{"formula": "monoclinic Ag2MgGeS4", "sg": "Pc", "xc": "r2SCAN+rVV10", "shear modulus G [GPa]": 15, "modulus of elasticity in tension [GPa]": 43}